Computed values

gaseous HOCl, name: hypochlorous acid by G0W0@ωB97X-D3(BJ)//ωB97X-D3(BJ) (remark: not checked against measurements) -> binding energy of the occupied level numbered 6 from the HOMO, degenerate sets counted once 25.5 eV, binding energy of the occupied level numbered 7 from the HOMO, degenerate sets counted once 33.5 eV
gaseous SiH2(OH2), name: aquadihydridosilicon by G0W0@ωB97X-D3(BJ)//ωB97X-D3(BJ) (remark: not checked against measurements) -> binding energy of the occupied level numbered 6 from the HOMO, degenerate sets counted once 21.1 eV, binding energy of the occupied level numbered 7 from the HOMO, degenerate sets counted once 34.7 eV